Calculated properties

At the r2SCAN+rVV10 level, a neutral Rh vacancy defect (8-fold site) in rhombohedral Mg4Rh3Ni (R-3m, #166) (32-atom supercell) shows a density of states within about 0.4 eV of the Fermi level of 0.545 states/eV per atom.
At the r2SCAN+rVV10 level, TiTa2Mo6 (P-31m) shows a density of states within about 0.4 eV of the Fermi level of 0.659 states/eV per atom.
According to DFT (PBEsol), trigonal Ba2MgSn6 (P-3m1, #164) has a volume of 29.2 Å³/atom.
According to r2SCAN meta-GGA, monoclinic ZnCdHg6Te8 (Pm, #6) has a formation energy of -0.27 eV/atom.
At the PET-MAD-S 1.6 (machine-learned potential) level, a neutral Ge vacancy defect in hexagonal Y3PtAl3Ge2 (P-62m, #189) (27-site supercell, all Δμ = 0 relative to the elemental phases) shows a formation energy of 2.26 eV.
At the DFT-LDA level, the (100) surface of Rb2NbO3F (I4mm) (6.0 Å film) shows an electron affinity of 2.92 eV.
According to r2SCAN+SOC, the cubic Y2CuGa(110) surface (Fm-3m, #225) (7.4 Å thick film) has a work function of 3.68 eV.
According to DFT-LDA, a 2D form of monoclinic GeSbTe3 (P21/m, #11) (2 ML) (remark: doubtful) has a density of states within about 0.2 eV of the Fermi level of 0.551 states/eV per atom.
According to r2SCAN+SOC, the tetragonal Ta2Ru(110) surface (P4/mmm, #123) (9.0 Å thick film) has a surface energy of 2.60 J/m2.
At the DFT (PBEsol) level, Pb substituting for Mg in MgY3O (R-3m) (1 in 7) shows a density of states within about 0.4 eV of the Fermi level of 0.634 states/eV per atom.
At the HISS level, the (11-20) surface of AgCl (R3m) (6.3 Å film) shows a theoretical band gap of 3.83 eV. Experimentally, bulk AgCl (Fm-3m) has a band gap of 3.2 eV (indirect).
At the r2SCAN meta-GGA level, the tetragonal Pt4Pd4Bi(100) surface (I4/mmm, #139) (16.9 Å thick film) shows a density of states within about 0.2 eV of the Fermi level of 1.058 states/eV per atom.
At the DD-RSH-CAM level, Rb substituting for K in rhombohedral KBrF6 (R-3m, #166) (substitution level 1/8) shows a theoretical widest gap near the Fermi level of 8.050 eV and a theoretical gap between filled and empty levels of 8.050 eV.
According to rev-vdW-DF2, a neutral Ga vacancy defect (site 3 of 3) in monoclinic In3Ga3As4Sb2 (Pm, #6) (24-site supercell, all Δμ = 0 relative to the elemental phases) (remark: doubtful: it includes the strain energy of another functional's geometry) has a formation energy of 1.27 eV.
According to AK13, rhombohedral Li2MnTeO6 (R3, #146) has a theoretical widest gap near the Fermi level of 1.520 eV and a theoretical gap between filled and empty levels of 1.520 eV.
According to DFT (PBEsol), orthorhombic Ti2Co3NiSi4 (C222, #21) has a density of states within about 0.4 eV of the Fermi level of 0.676 states/eV per atom.
According to DFT (PBEsol), monoclinic Fe2CrO5 (C2/c, #15) has a lattice constant a of 9.316 Å, a lattice constant b of 4.812 Å and a lattice constant c of 6.863 Å.
According to DFT-LDA, the tetragonal CoNi2Cu(100) surface (I4/mmm, #139) (5.2 Å thick film) has a density of states within about 0.2 eV of the Fermi level of 1.417 states/eV per atom, a spin polarisation near the Fermi level of -75.69 % and a largest spin moment on one atom of 1.777 μB.
According to MACE-MPA-0 (machine-learned potential), orthorhombic Sc6Zn5Si (Cmmm, #65) has a shear modulus (Hill average) of 40.17 GPa, a Young's modulus (Hill average) of 100.5 GPa, a Poisson's ratio (Hill average) of 0.251, a longitudinal speed of sound in a polycrystal of 5.056 km/s, a transverse speed of sound in a polycrystal of 2.917 km/s and an elastic Debye temperature of 365.8 K.
At the HSE06 hybrid DFT level, hexagonal LaPdGa (P-62m, #189) shows a density of states within about 0.2 eV of the Fermi level of 0.554 states/eV per atom.
At the DFT (PBEsol) level, the (001) surface of Pb4SSe2Te (C2/m) (7.1 Å film) (remark: doubtful: the cell's symmetry or starting geometry may have kept it from a lower structure) shows an electron affinity of 4.94 eV.
At the r2SCAN+SOC level, a neutral Pd-on-Hf antisite in HfPd2Au (P4/mmm) (32-atom cell) shows a density of states within about 0.4 eV of the Fermi level of 0.322 states/eV per atom.
According to DFT-LDA, a sheet of Hf2VS4Se2 (C2/m) (2 layers) has a net magnetic moment of 0.12 μB/atom.
At the r2SCAN meta-GGA level, the (010) surface of FrAsH (C2/m) (5.7 Å film) shows a surface energy of 0.25 J/m2.
At the AM05 level, neutral antisite Ni on the Ti sublattice in trigonal Ti2Ni3Cu (P-3m1, #164) (36-site supercell, all Δμ = 0 relative to the elemental phases) (remark: doubtful: it includes the strain energy of another functional's geometry) shows a formation energy of 0.17 eV.
At the optB86b-vdW level, tetragonal TiCu2Ge (P4/mmm, #123) shows a density of states within about 0.4 eV of the Fermi level of 0.586 states/eV per atom.
At the DFT (PBEsol) level, the cubic ThSe(110) surface (Pm-3m, #221) (5.1 Å thick film) (remark: doubtful) shows a density of states within about 0.2 eV of the Fermi level of 1.427 states/eV per atom.
According to r2SCAN meta-GGA, Ag substituting for Cu in monoclinic BaCuSi2P3 (P21/m, #11) (substitution level 1/6) has a lattice constant a of 4.582 Å, a lattice constant b of 10.24 Å, a lattice constant c of 6.972 Å, a mean distance from the doped site to its 3 nearest neighbours of 2.498 Å and a change in volume per atom of 1.013 %.
According to r2SCAN0, rhombohedral W4MoS10 (R3m, #160) has a theoretical widest gap near the Fermi level of 2.045 eV and a theoretical gap between filled and empty levels of 2.045 eV.
According to r2SCAN meta-GGA, the (101) surface of Nb4AlB (P4/mcc) (3.9 Å film) has a density of states within about 0.2 eV of the Fermi level of 0.720 states/eV per atom.
According to HSE06 hybrid DFT, a (010) film of TiSiO4 (about 9 Å thick (on the ordered crystal's own axes)) has a theoretical band gap of 3.98 eV.
At the DFT (PBEsol) level, Sc3HfCu2 (P4/mmm) shows a formation energy of -0.16 eV/atom.